Simulation summary

compound & symmetry & theory & lowest optical phonon frequency at Γ (imaginary shown as negative) [cm^-1] \\
\hline
Sr$_{3}$SSe$_{2}$ & P$\bar{3}$m1 & PBEsol & 80.17 \\